Calculated properties

Formula, Case, Theory, Remark, Thermodynamic transition level ε(+1/-1) relative to the valence band maximum of amorphous Al2O3 [eV]
H interstitial near the amorphous Al2O3/amorphous SiO2 interface, "1.5 Å from interface 2 in a-SiO2, bonded to 1 O for q = +1 and to 1 Al for q = -1", TASK, one site in one model; its depth differs with its charge; the same calculation in HSE06 missed its lab check, 2.98